formula	space group	case	method	distance between Cr and its nearest neighbor N in the +1 charge state [Å]	Δr(Cr) from the lattice site, q = +1 [Å]	distance between Cr and its nearest neighbor N in the 0 charge state [Å]	Δr(Cr) from the lattice site, q = 0 [Å]	distance between Cr and its nearest neighbor N in the -1 charge state [Å]	Δr(Cr) from the lattice site, q = -1 [Å]
Si₂CN₄	No. 41	Cr-on-Si substitution (Cr_Si)	HSE06	1.74	0.02	1.78	0.10	1.92	0.25